Calculated properties

formula  space group  case  theory  remark  defect formation energy [eV]
CoHfNiSi₃  R3m, no. 160  neutral Si vacancy defect (next to 3 Co and 1 Ni), 24-atom cell, from the pure elements  BLYP  doubtful: it includes the strain energy of another functional's geometry  0.24
Zr5V2C2N5  P1  neutral N vacancy (site 5 of 5), 28-atom cell, from the pure elements  SevenNet-l3i5 (machine-learned potential)  -  3.47